Computed values

| formula | space group | theory | density of states within about 0.4 eV of the Fermi level [states/eV per atom] |
|---|---|---|---|
| Ag<sub>3</sub>Mg<sub>2</sub>Li | P-3m1 | PW91 | 0.301 |